PmTiSbO₆ (P312) by r2SCAN → ΔHf -2.82 eV per atom
AgCu₂SbSe₄ (I4̄2m) by r2SCAN → ΔHf -0.21 eV per atom
InO (I4/mmm) by r2SCAN → ΔHf -1.55 eV per atom
ZrTiAs (I4/mmm) by r2SCAN → ΔHf -1.10 eV per atom
Pd₅HgSe (P4/mmm) by r2SCAN → ΔHf -0.23 eV per atom
YCoSi2 (Cmcm) by r2SCAN → ΔHf -0.75 eV per atom
ordered Sc₀.₂₅Al₀.₇₅N (Amm2) by r2SCAN → ΔHf -1.57 eV per atom
PdAg₂₄Sn₇ (Imm2) by r2SCAN → ΔHf 0.01 eV per atom